a free-standing (111) film of 3 cation layers cut from monoclinic (P21/c) ZrO2, with 4 × (O replaced by 2 F) on each face per 49 Å² cell by PBEsol on r2SCAN+rVV10 geometries (remark: not checked against measurements) → specific surface energy (mean of both faces, relative to the crystal and free HF and H2O at 0 K) -0.73 J m⁻², energy with respect to the bulk monoclinic (P21/c) phase and isolated HF and H2O molecules at 0 K -377.4 meV per cation, surface reaction energy for HF on the bare film, per O swapped for 2 F with H2O eliminated (negative if downhill) -1.542 eV, size of the vacuum-level shift from one face to the other 0.00 eV
free-standing (-101) slab of monoclinic (P21/c) Hf0.5Zr0.5O2 with 8 cation layers, layer-by-layer Hf/Zr alternation, 2 O per surface exchanged for F (2 F per O) in a 35 Å² cell by r2SCAN+rVV10 (remark: not checked against measurements) → specific surface energy (mean of both faces, relative to the crystal and free HF and H2O at 0 K) -0.37 J m⁻², energy with respect to the bulk monoclinic (P21/c) phase and isolated HF and H2O molecules at 0 K -101.0 meV per cation, surface reaction energy for HF on the bare film, per O swapped for 2 F with H2O eliminated (negative if downhill) -2.292 eV, size of the vacuum-level shift from one face to the other 0.00 eV, ionisation potential shift relative to the clean slab (measured from the bulk valence band maximum, averaged over the two faces) 2.50 eV
Rh2Si(101) surface (space group Pnma), outer planes as cut: Rh/Rh/Si/Rh at depths of 0.0/0.2/0.5/0.8 Å, axes: 5.5 × 3.9 × 7.4 Å by rev-vdW-DF2 (remark: not checked against measurements) → specific surface energy (at mid-range chemical potentials) 2.75 J m⁻², specific surface energy (Si-poor limit) 2.65 J m⁻², specific surface energy (Si-rich limit) 2.86 J m⁻²
free-standing (010) slab of monoclinic (P21/c) HfO2 with 6 cation layers, lateral cell dimensions optimized, as-cut areas used, no adsorbates by r2SCAN+rVV10 (remark: not checked against measurements) → specific surface energy (mean of both faces) 1.74 J m⁻², energy with respect to the bulk monoclinic (P21/c) phase 477.7 meV per cation, size of the vacuum-level shift from one face to the other 0.00 eV
free-standing wurtzite (P6_3mc) AlN(10-10) slab with 6 cation layers, 4 adsorbed H2O per face in a 2×1 cell (31 Å²) by r2SCAN+rVV10 (remark: this method missed its lab check) → specific surface energy (mean of both faces, relative to the crystal and free H2O at 0 K) -2.56 J m⁻², adsorption energy per H2O relative to the bare film (negative if favorable) -2.503 eV
a free-standing (001) film of 6 cation layers cut from brookite (Pbca) TiO2, indexed on a 9.2 × 5.4 × 5.1 Å cell, with 2 × (O replaced by NH) on each face per 50 Å² cell by r2SCAN on r2SCAN+rVV10 geometries (remark: not checked against measurements) → specific surface energy (mean of both faces, relative to the crystal and free NH3 and H2O at 0 K) 1.80 J m⁻², reaction energy ΔE per replacement of O with NH on the pristine film, consuming NH3 and releasing H2O (negative if favourable) 1.010 eV
free-standing α-Al2O3(01-12) thin film (corundum, R-3c, 8 cation layers), Miller indices referred to a 4.8 × 4.8 × 13.0 Å cell, 1 H2O adsorbed per 24 Å² surface cell on each side by PBEsol on r2SCAN+rVV10 geometries (remark: the same calculation in r2SCAN+rVV10 missed its lab check) → specific surface energy (mean of both faces, relative to the crystal and free H2O at 0 K) 0.76 J m⁻², adsorption energy per H2O relative to the bare film (negative if favorable) -1.626 eV
TaSi2 (space group P6422), (10-11) surface, outer planes as cut: TaSi/Si/Si/Si at depths of 0.0/0.5/1.1/1.2 Å by r2SCAN+rVV10//rev-vdW-DF2 (remark: not checked against measurements) → specific surface energy (at mid-range chemical potentials) 2.64 J m⁻²
NiSi (space group Pnma), (101) surface, outer planes as cut: Si/Si/Si/Ni at depths of 0.0/0.7/1.4/1.5 Å, axes: 5.2 × 3.4 × 5.6 Å by r2SCAN+rVV10//rev-vdW-DF2 (remark: not checked against measurements) → specific surface energy (at mid-range chemical potentials) 2.52 J m⁻²
Cu(132) surface (space group Fm-3m), vicinal to (111), no surface reconstruction by RPBE on rescaled PBEsol geometries (remark: not checked against measurements) → specific surface energy 1.31 J m⁻² [expt.: Cu (Fm-3m): mean surface energy 1.67 J/m²]
Rh(401) surface (space group Fm-3m), vicinal to (100), no surface reconstruction by r2SCAN+rVV10 on rescaled PBEsol geometries (remark: not checked against measurements) → specific surface energy 3.17 J m⁻²